{"compound": "AgS₂Sc", "space_group": "R3m, no. 160", "system": "shear strain of +4.5% between the [0001] and [112̄0] directions", "method": "MS2", "theoretical smallest direct gap [eV]": 2.305}
{"compound": "O₅TiW", "space_group": "I4mm, no. 107", "system": "fixed SnWO₅ cell", "method": "vdW-DF-cx", "remark": "doubtful", "mean electron effective mass [m_e]": 0.40}
{"compound": "Ga₃PSb₂", "space_group": "P3m1, no. 156", "method": "PET-OMat-S (machine-learned potential)", "formation energy [eV/atom]": -0.17}
{"compound": "Li2TaOsS6", "space_group": "R3", "method": "MACE-MPA-0 (machine-learned potential)", "shear modulus (Hill average) [GPa]": 16.37, "Young's modulus (Hill average) [GPa]": 44.36, "elastic constant C11 [GPa]": 81.52, "elastic constant C12 [GPa]": 32.90, "elastic constant C13 [GPa]": 37.23, "elastic constant C33 [GPa]": 81.50}
{"compound": "INaSiSr₂", "space_group": "P4mm, no. 99", "system": "shear strain of +6.75% between the [100] and [001] directions", "method": "PBEsol", "remark": "without LO-TO splitting", "highest zone-center phonon frequency [cm-1]": 277}
{"compound": "GeNi₄Si", "space_group": "P6̄m2, no. 187", "method": "r2SCAN", "remark": "doubtful: it includes the strain energy of another functional's geometry", "formation energy [eV/atom]": -0.35}
{"compound": "CdO₃SZn₃", "space_group": "Pm, no. 6", "system": "(001)-plane biaxial strain: +1.5%", "method": "PBEsol", "lattice constant a [Å]": 5.555, "lattice constant b [Å]": 3.516, "lattice constant c [Å]": 6.127, "density [g/cm³]": 5.396, "mean distance to the nearest neighbour [Å]": 2.032, "shortest distance from Cd to its first shell of neighbours [Å]": 2.171}
{"compound": "CoRu₂", "space_group": "Fmmm, no. 69", "method": "PBEsol", "net magnetic moment [μB/atom]": 0.89}